Calculated properties

HISS gives MnGa2O4 [I-4] a calculated largest eigenvalue gap in the neighborhood of the Fermi level of 3.706 eV, a calculated HOMO-LUMO gap of 3.706 eV and a largest local magnetic moment (spin contribution) of 4.332 μB. In the lab, MnGa2O4 (cubic, Fd-3m) shows an ordered moment of 3.6 μB (for Mn, 4.2 K).
PET-MAD-S 1.6 (machine-learned potential) gives a (0001)-oriented surface of Ag3Sn [P63/mmc] (slab thickness = 4.7 Å) a surface energy γ of 0.7 J/m².